Crystal; Space group; Theory; Cell length a [Å]; Unit-cell edge length c [Å]; expt.
tetragonal Mn2Sb; P4/nmm; vdW-DF-cx; 3.867; 6.305; a = 4.09, c = 6.57 Å (C38 type)